Simulation summary

At the r²SCAN-D4/SMD//B3LYP-D4 level, the aqueous reaction CH3COOH + Ga(OH)2(AsH2)(H2O) → Ga(OH)2(OC(O)(CH3))(H2O) + AsH3 (undissociated solutes at 1 mol L⁻¹ in pure water, no explicit solvent molecules) (remark: checked against only a few measurements) shows a reaction free energy at 25 °C of -21.7 kJ/mol.
According to PBE0-D3(BJ)/SMD//B3LYP-D4, the aq. reaction producing GeH2(GeH3)(ONH2) + GeH4 from NH2OH + GeH2(GeH3)2 (undissociated solutes at 1 mol L⁻¹ in pure water, no explicit solvent molecules) (remark: checked against only a few measurements) has a reaction free energy at 25 °C of 27.8 kJ/mol.
At the LC-ωPBE-D3(BJ)/SMD//B3LYP-D4 level, the aq. reaction producing CH3COOH + GeH(OH)2(GeH3) from CH3C(O)OOH + GeH2(OH)(GeH3) (undissociated solutes at 1 mol L⁻¹ in pure water, no explicit solvent molecules) (remark: checked against only a few measurements) shows a reaction free energy at 25 °C of -383.3 kJ/mol.
At the r²SCAN-D4/SMD//B3LYP-D4 level, the aqueous-phase conversion of CH3COOH and Ti(OH)3(NHTi(OH)3) to Ti(OH)3(OC(O)(CH3)) and Ti(OH)3(NH2) (undissociated solutes at 1 mol L⁻¹ in pure water, no explicit solvent molecules) (remark: checked against only a few measurements) shows a reaction free energy at 25 °C of -67.7 kJ/mol.
At the PBE0-D3(BJ)/SMD//B3LYP-D4 level, the aqueous-phase reaction of Si(OH)3(CH3) with H3PO4 to form Si(OH)2(CH3)(OP(O)(OH)2) and H2O (undissociated solutes at 1 mol L⁻¹ in pure water, no explicit solvent molecules) (remark: checked against only a few measurements) shows a reaction free energy at 25 °C of -0.5 kJ/mol.
At the PBE0-D3(BJ)/SMD//B3LYP-D4 level, the aqueous reaction HF + Si(OH)(OSiH3)2(NHSiH3) → SiH3(OH) + SiF(OH)(OSiH3)(NHSiH3) (undissociated molecules at 1 mol/L in pure water, no explicit solvent) (remark: checked against only a few measurements; the continuum hydrates HF too weakly) shows a reaction free energy at 25 °C of -26.6 kJ/mol.
According to DLPNO-CCSD(T)/CBS//B3LYP-D4 plus ωB97M-V/SMD solvation, the aq. reaction producing SiH(OH)(SiH3)2 + SiH4 from H2O + SiH(SiH3)3 (undissociated solutes at 1 mol L⁻¹ in pure water, no explicit solvent molecules) (remark: checked against only a few measurements) has a reaction free energy at 25 °C of -53.1 kJ/mol.
According to r²SCAN-D4/SMD//B3LYP-D4, the aq. reaction producing H2O + SiH2(SiH3)(OSiH3) from H2O2 + SiH2(SiH3)2 (undissociated solutes at 1 mol L⁻¹ in pure water, no explicit solvent molecules) (remark: checked against only a few measurements) has a reaction free energy at 25 °C of -476.5 kJ/mol.
At the PBE0-D3(BJ)/SMD//B3LYP-D4 level, the aqueous-phase reaction of H2SO4 with Si(OH)3(OSiF3) to form SiF3(OS(O)2(OH)) and Si(OH)4 (undissociated solutes at 1 mol L⁻¹ in pure water, no explicit solvent molecules) (remark: checked against only a few measurements) shows a reaction free energy at 25 °C of 49.6 kJ/mol.
According to DLPNO-CCSD(T)/CBS//B3LYP-D4 plus ωB97M-V/SMD solvation, the aq. reaction producing CH3COOH + GeHF(OH)(SiH3) from CH3C(O)OOH + GeH2F(SiH3) (undissociated solutes at 1 mol L⁻¹ in pure water, no explicit solvent molecules) (remark: checked against only a few measurements) has a reaction free energy at 25 °C of -388.6 kJ/mol.
At the LC-ωPBE-D3(BJ)/SMD//B3LYP-D4 level, the aq. reaction producing SiH3(NH2) + SiFCl(NH2)2 from HCl + SiF(NH2)2(NHSiH3) (undissociated solutes at 1 mol L⁻¹ in pure water, no explicit solvent molecules) (remark: checked against only a few measurements) shows a reaction free energy at 25 °C of -30.8 kJ/mol.
At the PBE0-D3(BJ)/SMD//B3LYP-D4 level, the aq. reaction producing SiH3(NH2) + SiF(NH2)3 from NH3 + SiF(NH2)2(NHSiH3) (undissociated solutes at 1 mol L⁻¹ in pure water, no explicit solvent molecules) (remark: checked against only a few measurements) shows a reaction free energy at 25 °C of 8.9 kJ/mol.